Calculated properties

According to DFT-r2SCAN, Ag5 Al1 (space group Cmmm) has a crystallographic density D_x of 9.287 g/cm³, an average nearest-neighbor distance ⟨d_NN⟩ of 2.837 Å, a length of lattice vector a of 4.064 Å, a b of 12.10 Å, a cell parameter along the c axis of 4.120 Å and an average distance from the Ag site to its 12 nearest neighbors of 2.883 Å.
According to r2SCAN+rVV10, Br6 Mn1 Sr2 (space group R-3) has a crystallographic density D_x of 4.098 g/cm³, an average nearest-neighbor distance ⟨d_NN⟩ of 2.775 Å, a length of lattice vector a of 7.409 Å, a cell parameter along the c axis of 18.15 Å and an average distance from the Sr site to its 6 nearest neighbors of 3.068 Å.